DFT results

MACE-MPA-0 (machine-learned potential) run on Li4MoRu3P4 (space group Amm2) finished: energy of formation = -0.59 eV/atom
Tersoff (force field) run on rhombohedral Ge3Si (space group #160), -0.75% (0001) biaxial strain finished: lowest optical phonon at the zone centre (negative if imaginary) = 121.5 cm⁻¹
PET-OMat-S (machine-learned potential) run on rhombohedral Ga2TeSe (space group #166), -1% (11-20) biaxial strain finished: volume = 23.5 Å³/atom
HSE06@PBE run on rhombohedral LaYAl2O6 (space group #155), +1.2% (0001) biaxial strain finished: theoretical smallest direct gap = 6.756 eV
GGA-PBE run on tetragonal MgGeP2 (space group #122) finished: theoretical band gap = 1.49 eV; vs lab value: MgGeP2 (sphalerite, F-43m): band gap 2.0 eV
GFN1-xTB (tight binding) run on trigonal Mo4S3Se5 (space group #156) (remark: doubtful: it relaxed to a cell whose proportions differ from the given one's by over 8%) finished: volume = 19.3 Å³/atom
r²SCAN run on orthorhombic Cs2CrOF4 (space group #63) finished: largest spin moment on one atom = 2.020 μB
GGA-PBEsol run on tetragonal TiHfCN (space group #123) finished: elastic constant C13 = 110.5 GPa, elastic constant C33 = 555.0 GPa, elastic constant C44 = 170.7 GPa
SevenNet-0 (machine-learned potential) run on trigonal Au3Ag3In2Sn (space group #156) (remark: without LO-TO splitting) finished: top optical phonon = 141 cm-1
r²SCAN run on Hf3ZrO8 (space group P1), +1.5% biaxial strain in the (001) plane finished: mean electron mass = 2.24 m_e
HSE06@PBE run on tetragonal BiYO2Te (space group #107), +2.4% strain along [100], no Poisson relaxation finished: theoretical smallest direct gap = 1.918 eV
GGA-PBEsol run on trigonal Zr2WMo3N6 (space group #156), +2% (11-20) biaxial strain finished: density of states within about 0.4 eV of the Fermi level = 0.379 states/eV per atom, energy relative to the unstrained cell = 17.38 meV/atom, mean in-plane stress, positive in tension = 13.18 GPa